Simulation summary

crystal & space group & system & method & remark & result \\
\hline
LaTlSSe(11$\bar{2}$0) surface & R3m, #160 & 6.4 Å film & SevenNet-0 (machine-learned potential) & - & surface energy σ 0.57 J/m^2 \\
ordered PdTe$_{1.5}$Se$_{0.5}$ & P2$_{1}$, #4 & V$_{Pd}^{0}$ defect (next to 1 Se and 5 Te), 24-atom cell, from the pure elements & rev-vdW-DF2 & doubtful: it includes the strain energy of another functional's geometry & defect formation enthalpy ΔH$_{f}$ 0.91 eV \\
ZrTi$_{2}$MoN$_{2}$ & P2/m, #10 & - & GGA-PBEsol & - & density of states N(E) averaged over approximately E$_{F}$ ± 0.4 eV 0.506 states/eV per atom \\
Sc$_{2}$AlB$_{3}$N$_{6}$ & P31m, #157 & - & vdW-DF3-opt2 & - & effective mass of electrons 1.22 m₀ \\